{"formula": "rhombohedral LuOH", "sg": "R-3m, #166", "xc": "DFT-HSE06", "bulk modulus B [GPa]": 123}
{"formula": "cubic niobium chromium carbide NbCr3C4", "sg": "Pm-3m, #221", "xc": "HISS", "bulk modulus B [GPa]": 270}
{"formula": "triclinic CuAgAl2C2O2Cl8", "sg": "P1, #1", "xc": "rVV10", "bulk modulus B [GPa]": 12}
{"formula": "rhombohedral bismuth scandium oxide BiScO3", "sg": "R3c, #161", "xc": "DFT-PBEsol", "bulk modulus B [GPa]": 112}